DFT results

Crystal, Space group, Theory, Volume-specific absorption cross-section σ_abs/V of a small sphere in H₂O (400–700 nm) [μm²/μm³], Volume-specific absorption cross-section σ_abs/V of a small sphere in H₂O (700–1350 nm) [μm²/μm³]
MgRuGa2, "Cmcm, No. 63", r²SCAN, 16, 4.3
Sr2AgGa3Ge4, "P-4m2, No. 115", r²SCAN, 12, 5.4
SrLaPdAu, "Amm2, No. 38", r²SCAN, 24, 9.5
Y4AsTe2S, "P2/m, No. 10", r2SCAN+rVV10, 20, 13
CaRuIrSi2, "I-4m2, No. 119", r²SCAN, 18, 6.7
MgAu2In, "P2/m, No. 10", r²SCAN, 8.1, 2.1
Eu2CdAs2, "Cmc2_1, No. 36", r2SCAN+rVV10, 6.5, 4.2
La3Pt2Sn7, "Cmmm, No. 65", r²SCAN, 14, 4.3
La2Cu7Zn3, "P2/m, No. 10", r²SCAN, 26, 2.9
Y3RhIr2In2Sn, "Amm2, No. 38", r²SCAN, 15, 6.5
Pt12GaSn3, "P4/mmm, No. 123", r²SCAN, 9.5, 2.0
Y3Ga2Sn2, "Immm, No. 71", r²SCAN, 14, 5.7